Crystal & System & Method & Remark & Shortest Zr–O bond length [Å] & d_max(Zr–O) [Å] & r(Zr-H) [Å] \\
\hline
bare m-ZrO2(-111) surface & surface Zr atom (bonded to 6 O and H; 0.9 Å below the adsorbate-free surface's top heavy atom) beside intact adsorbed SiH2Cl2, adsorption density 0.75 nm⁻² & r2SCAN+rVV10 & at best metastable, as a reacted form is lower & 2.05 & 2.27 & 2.07 \\